DFT results

Formula & Symmetry & Method & Zn 3d electron count per atom (filled states) & Normalized first moment of the occupied Zn 3d projected density of states about EF [eV] \\
\hline
C15 MgZn2 & Fd-3m & DFT-r2SCAN & 10 & -8.06 \\